Calculated properties

The band of the Si-O stretch of OH bonded to Si (mixed with the bend of OH bonded to Si; motion of the slab's own bonds; 5 modes per cell) at the reacting site before the step O-SiMe3* + Sn(NMe2)4 → O-Sn(NMe2)3* + SiMe3(NMe2) (earlier: SiMe3(NMe2) binds at O-H and loses NMe2 as HNMe2) on alpha-cristobalite SiO$_{2}$ (101) surface carrying 4.9 × 10¹⁴ single silanols/cm² (A$_{cell}$ = 1.6 nm²) was studied in rev-vdW-DF2 (remark: such values missed their lab check in r2SCAN+rVV10), where its harmonic wavenumber (intensity-weighted mean) equals 899 cm-1.